With SCAN, we obtain for KBe4As3 (P4/mmm) (remark: doubtful: it includes the strain energy of another functional's geometry) a formation enthalpy of -0.35 eV per atom.